A freestanding sheet of In<sub>2</sub>Ga<sub>2</sub>Te<sub>2</sub>SeS was studied in GGA-PBEsol (remark: doubtful: it includes the strain energy of another functional's geometry), where its E<sub>mix</sub> (reference: In<sub>4</sub>Te<sub>2</sub>SeS and Ga<sub>4</sub>Te<sub>2</sub>SeS sheets of the same type) equals 7.313 meV atom⁻¹.